Simulation summary

1. WNbAl6 [C2/m]: PBEsol ⟨dNN⟩ (W site, 12-fold coordination) 2.777 Å